DFT results

formula  space group  system  theory  remark  result
Ga3In2P3As2  R3m, No. 160  -  GGA-PBEsol  -  shear modulus (Hill average) 38.40 GPa; Young's modulus (Hill average) 97.29 GPa; elastic constant C11 125.0 GPa; elastic constant C12 42.33 GPa; elastic constant C13 37.09 GPa; elastic constant C33 143.3 GPa
MoV2O8  Cmm2, No. 35  under uniaxial strain of +2% in the [100] direction, other dimensions fixed  MACE-MPA-0 (machine-learned potential)  -  energy relative to the unstrained cell 4.219 meV/atom; uniaxial stress, positive in tension 4.747 GPa
TiSc7  P-6m2, No. 187  -  r²SCAN  -  bulk modulus 60 GPa
CuAu-I-type MnPt  -  +1.5% (110) biaxial strain  GGA-PBEsol  -  magnetic moment 0.0 μB/atom
Al2GaIn2P5  I-4m2, No. 119  -  r²SCAN  -  elastic constant C13 59.95 GPa; elastic constant C33 119.1 GPa; elastic constant C44 57.48 GPa; Poisson's ratio (Hill average) 0.265; Vickers hardness (empirical estimate) 6.731 GPa; longitudinal speed of sound in a polycrystal 6.084 km/s
Al2Mo5V  P-4m2, No. 115  -  SOGGA11  -  volume 15 Å³/atom
Al5P2AsBi2  I-4m2  on the lattice of Al5P2AsSb2  HSE  -  theoretical smallest direct gap 0.890 eV
Mg4K2Cs2SbP3  I4mm, No. 107  constrained to the Cs2K2Mg4SbAs3 lattice  GGA-PBEsol  without LO-TO splitting  highest zone-center phonon 321 cm-1
PtCuF6  R-3, No. 148  under uniaxial strain of +2% in the [0001] direction, other dimensions fixed  MS1  -  magnetic moment 0.1 μB/atom
CuPtLa2  Amm2, No. 38  -  r²SCAN  -  lowest optical phonon at the zone centre (negative if imaginary) 69.64 cm⁻¹
Mg4ZnCdAs4  Cm  -  r²SCAN  -  formation energy -0.5 eV/atom
half-Heusler BiPtSc  -  -  GGA-PBEsol  -  bulk modulus 110 GPa